Al₅GaN₆ [P3m1], C at the N position (site 5 of 6), 16.7% C
functional: DFT (r2SCAN)
cell length a: 3.121 Å
c lattice constant: 15.41 Å
avg. dopant–NN distance (4 neighbors): 1.990 Å
ΔV_atom/V_atom: 2.537 %

InYI₆, neutral vacancy on the Y sublattice in a sheet, 32-atom cell
functional: DFT (r2SCAN)
ionization potential: 6.6 eV

Be₃Ba₃As₂PH₃ [R3]
functional: DFT (r2SCAN)
computed energy band gap: 1.8 eV

Zn₂ScGe [P4/mmm], neutral H interstitial, 32-atom cell, from the pure elements
functional: optPBE-vdW
remark: doubtful: it includes the strain energy of another functional's geometry
defect formation enthalpy ΔH_f: 0.4 eV